Simulation summary

Calculations on trigonal potassium silver palladium fluoride K3Ag2PdF9 in No. 164 with r2SCAN meta-GGA yield an electron band mass of 0.72 m_e.
Calculations on triclinic CoRe2O8·4H2O in No. 2 with r2SCAN+U+rVV10 shifted to the HSE06 gap yield a refractive index in the long-wavelength limit of 1.83, an optical permittivity ε_opt of 3.34, a refractive index n (λ = 589 nm) of 1.87, a static electronic birefringence of 0.055, a birefringence Δn at 589 nm of 0.066 and an Abbe number of 26.
With r2SCAN meta-GGA, we obtain for orthorhombic Ce3Pb5Sn2 intermetallic in No. 65 a magnetization of 0.046 T and a spin polarisation at the Fermi level of 1 %.
Calculations on triclinic C10H18O4 in No. 2 with r2SCAN+rVV10 shifted to the HSE06 gap yield a direct absorption onset at α = 1 μm⁻¹ of 7.51 eV, a calculated absorption threshold measured from the band-gap energy of 0.84 eV, a direct absorption onset at α = 10 μm⁻¹ of 7.77 eV, a direct optical absorption coefficient α at λ = 589 nm of 0.00 per μm and an ideal solar conversion efficiency of a 0.5 micron thick PV cell without phonon-assisted absorption of 0.0 %.